Simulation summary

Within DFT-r2SCAN, ZrWSi$_2$ [No. 47] (6 GPa) is found to have a unit cell dimension a of 3.493 Å, a unit-cell parameter b of 3.880 Å, a cell parameter along the c axis of 4.567 Å, a volumetric mass density of 8.886 g/cc, a mean NN distance of 2.611 Å and a minimum distance from Si to its nearest neighbors of 2.611 Å. Au$_4$SnSb [No. 146] (8 GPa) was studied in DFT-r2SCAN, where its unit cell dimension a equals 5.454 Å, its cell parameter along the c axis equals 13.56 Å, its volumetric mass density equals 14.66 g/cc, its mean NN distance equals 2.810 Å, its minimum distance from Sb to its nearest neighbors equals 2.827 Å and its volumetric strain equals -6.806 %. Within DFT-PBEsol, Fe$_2$Co$_2$PdNi$_3$ [No. 25] is found to have a unit cell dimension a of 3.560 Å, a unit-cell parameter b of 3.569 Å, a cell parameter along the c axis of 7.046 Å, a volumetric mass density of 9.497 g/cc and a mean NN distance of 2.467 Å. Within DFT-PBE, a 2D sheet of NbMoSe$_4$ is found to have a unit cell dimension a of 3.407 Å, a unit-cell parameter b of 5.900 Å, a mean NN distance of 2.565 Å, an out-of-plane distance between the outermost atoms of 3.374 Å, a minimum distance from Se to its nearest neighbors of 2.557 Å and a longest Se–X distance (X = first-shell neighbor) of 2.609 Å.